crystal, symmetry, method, result
calcium gold indium silicide (Ca3AuIn3Si2), No. 189, r2SCAN, plasma frequency 2.65 eV; Fermi velocity vF (rms) 6.45 ×10⁵ m/s; resistivity–mean free path product (ρλ) 46.0 ×10⁻¹⁶ Ω m²; smallest principal plasma frequency 2.57 eV; largest principal plasma frequency 2.69 eV; product of resistivity and electron mean free path along the most favourable axis 45.0 ×10⁻¹⁶ Ω m²
Ba2Pd3CuGa4, P-4m2, r2SCAN, plasma frequency 4.52 eV; Fermi velocity vF (rms) 5.84 ×10⁵ m/s; resistivity–mean free path product (ρλ) 14.5 ×10⁻¹⁶ Ω m²; smallest principal plasma frequency 3.25 eV; largest principal plasma frequency 5.04 eV; product of resistivity and electron mean free path along the most favourable axis 11.5 ×10⁻¹⁶ Ω m²
ScZrRhPd, F-43m, r2SCAN, plasma frequency 5.46 eV; Fermi velocity vF (rms) 5.13 ×10⁵ m/s; resistivity–mean free path product (ρλ) 8.73 ×10⁻¹⁶ Ω m²
BaNiGa, P213, r2SCAN, plasma frequency 2.86 eV; Fermi velocity vF (rms) 3.35 ×10⁵ m/s; resistivity–mean free path product (ρλ) 21.5 ×10⁻¹⁶ Ω m²